RbGeVCl6 (space group P312, No. 149) by r2SCAN → formation energy per atom -1.52 eV/atom
Mg2Rh3Ge2 (space group R-3m, No. 166) by HSE06 (remark: doubtful: it includes the strain energy of another functional's geometry) → formation energy per atom -0.72 eV/atom
InAl3GaBP6 (space group Cm, No. 8) by r2SCAN → formation energy per atom -0.43 eV/atom
GaScInN3 (space group Cc, No. 9) by LDA (remark: doubtful: it includes the strain energy of another functional's geometry) → formation energy per atom -0.88 eV/atom
MgBi2 (space group C2/m, No. 12) by vdW-DF3-opt2 (remark: doubtful: it includes the strain energy of another functional's geometry) → formation energy per atom -0.06 eV/atom
Hf2TaSSe5 (space group Cm) by rVV10 → formation energy per atom -1.14 eV/atom
RbLiZnO2 (space group C2/m, No. 12) by HSE06 → formation energy per atom -1.54 eV/atom
SrCaHgP2 (space group Cmc21, No. 36) by r2SCAN → formation energy per atom -1.02 eV/atom
Mn4CoNi15 (space group P4/mmm, No. 123) by PET-OMat-S (machine-learned potential) → formation energy per atom -0.10 eV/atom
SrCaAuP (space group Cm, No. 8) by PET-OMat-S (machine-learned potential) → formation energy per atom -0.89 eV/atom
LaYNiCu (space group F-43m, No. 216) by optB88-vdW (remark: doubtful: it includes the strain energy of another functional's geometry) → formation energy per atom -0.24 eV/atom
BaCuCrAs2 (space group I-4m2, No. 119) by HSE06 (remark: doubtful: it includes the strain energy of another functional's geometry) → formation energy per atom -0.67 eV/atom
LaRu2SiAs (space group I4mm) by SG4 (remark: doubtful: it includes the strain energy of another functional's geometry) → formation energy per atom -0.90 eV/atom
Pd8InAl2 (space group C2/m) by mBEEF (remark: doubtful: it includes the strain energy of another functional's geometry) → formation energy per atom -0.69 eV/atom
K2MnI5Cl (space group I4mm, No. 107) by HSE06 → formation energy per atom -1.07 eV/atom
Sb2SnTe3Se2 (space group P1, No. 1) by MS-B86bl (remark: doubtful: it includes the strain energy of another functional's geometry) → formation energy per atom -0.09 eV/atom
Ca2Pd2Cu (space group Fdd2, No. 43) by SevenNet-0 (machine-learned potential) → formation energy per atom -0.57 eV/atom
Mg2Hg4Se5S (space group P1) by PET-MAD-S 1.6 (machine-learned potential) → formation energy per atom -0.65 eV/atom
K2ThAu2Te4 (space group C2/m, No. 12) by revTPSS (remark: doubtful: it includes the strain energy of another functional's geometry) → formation energy per atom -0.85 eV/atom
Nb2Se3 (space group P3m1, No. 156) by r2SCAN+D3(BJ) → formation energy per atom -0.95 eV/atom
trigonal Na3InCl6 (space group P-31c) by LDA (remark: doubtful: it includes the strain energy of another functional's geometry) → formation energy per atom -1.70 eV/atom
CsCNSe (space group Pnma, No. 62) by MACE-MPA-0 (machine-learned potential) → formation energy per atom -0.44 eV/atom
As2Sb2Te2Se (space group P21/m, No. 11) by rVV10 → formation energy per atom -0.05 eV/atom
BaMn3As3 (space group P63/m, No. 176) by MACE-MPA-0 (machine-learned potential) → formation energy per atom -0.53 eV/atom